{"formula": "NiRuSi2", "sg": "No. 123", "case": "external pressure of 3 GPa", "xc": "PW91", "calculated bandgap energy [eV]": 0.0}
{"formula": "Ba2O6TiZr", "sg": "No. 25", "case": "external pressure of 12 GPa", "xc": "r2SCAN+D3(BJ)-ATM", "V/N [Å³/atom]": 13}
{"formula": "galena (PbS)", "sg": "No. 225", "case": "shear strain of +3.6% between the [001] and [110] directions", "xc": "PET-MAD-S 1.6 (machine-learned potential)", "strain energy E_s [meV per atom]": 1.715, "σ_shear [GPa]": 0.580}
{"formula": "Ge3Sn", "sg": "No. 115", "xc": "SevenNet-l3i5 (machine-learned potential)", "C44 [GPa]": 19.69, "VRH Poisson's ratio": 0.349, "Vickers hardness predicted by an empirical model [GPa]": 2.821, "speed of sound (longitudinal, polycrystalline) [km s⁻¹]": 3.896, "polycrystalline shear wave velocity [km s⁻¹]": 1.876, "Debye characteristic temperature from elastic data [K]": 211.1}
{"formula": "Ge3Si", "sg": "No. 115", "case": "(100) in-plane biaxial strain of -1%", "xc": "rVV10", "strain energy E_s [meV per atom]": 2.298, "average of the two in-plane principal stresses (tension taken as positive) [GPa]": -1.609}
{"formula": "B6N5P", "sg": "P-6m2", "case": "at 2 GPa", "xc": "rev-vdW-DF2", "V/N [Å³/atom]": 10}
{"formula": "Fe3Nd3Si8", "sg": "No. 71", "xc": "GGA-PBE", "ΔE_f [eV per atom]": -0.4}
{"formula": "Ruddlesden-Popper Ba2O4Zr", "case": "ε_[110] = +1.5%, uniaxial", "xc": "GGA-PBE", "strain energy E_s [meV per atom]": 1.708, "tension-positive uniaxial stress [GPa]": 2.189}
{"formula": "LaScO3", "sg": "P3m1", "xc": "GGA-PBE", "remark": "without LO-TO splitting", "ω_max(Γ) [cm^-1]": 566}
{"formula": "CdZn5O6", "sg": "Cm", "case": "-0.8% uniaxial strain along [001]", "xc": "LDA", "calculated bandgap energy [eV]": 0.6}
{"formula": "FeB-type SiZr", "xc": "GGA-PBEsol", "bulk modulus K [GPa]": 152}
{"formula": "cubic BaO3Ti", "sg": "No. 221", "xc": "GGA-PBE", "calculated bandgap energy [eV]": 1.9, "expt.": "band gap = 3.41 eV (thermal gap from high-temperature equilibrium conductivity (above 600 C), conductivity minimum vs PO2)"}